{"formula": "BaTe2", "sg": "C2/c, No. 15", "xc": "r2SCAN+rVV10 shifted to the HSE06 gap", "optical constant n at 589 nm": 2.01}